DFT results

We ran r2SCAN on Pt2Ni5Cr [#55] and found that its partial DOS of Cr 3d states at E_F per eV and Cr atom is 1.18, its partial DOS of Ni 3d states at E_F per eV and Ni atom is 1.17 and its partial DOS of Pt 5d states at E_F per eV and Pt atom is 0.50. When Pt2Co [#63] is calculated with r2SCAN, the partial DOS of Co 3d states at E_F per eV and Co atom is 0.89 and the partial DOS of Pt 5d states at E_F per eV and Pt atom is 0.50. When YSr [#129] is calculated with r2SCAN, the partial DOS of Sr 4d states at E_F per eV and Sr atom is 0.65 and the partial DOS of Y 4d states at E_F per eV and Y atom is 0.81. We ran r2SCAN on Zn2CeLaAs2O2 [#99] and found that its partial DOS of La 5d states at E_F per eV and La atom is 0.002, its partial DOS of La 4f states at E_F per eV and La atom is 0.001, its partial DOS of Ce 5d states at E_F per eV and Ce atom is 0.005, its partial DOS of Ce 4f states at E_F per eV and Ce atom is 0.29, its partial DOS of Zn 3d states at E_F per eV and Zn atom is 0.00 and its partial DOS of As 4s states at E_F per eV and As atom is 0.00.